Computed values

Calculations on a 5-atom Al cluster on TiN(111) terminated by a complete NH layer at the positions of the next N layer (minimum-energy piled-up or vertical arrangement) with r2SCAN+rVV10 (remark: an idealized termination) yield a r_min(Al-Al) within the cluster of 2.48 angstrom, a shortest distance to a surface N atom of 1.91 angstrom, a cluster net charge from Bader analysis of 4.54 e, a net Hirshfeld spin moment of the cluster of 0.0 Bohr magnetons and a cluster–support adhesion energy, E_adh (gas-phase cluster fixed in the adsorbed geometry as reference, positive for binding) of 7.92 eV.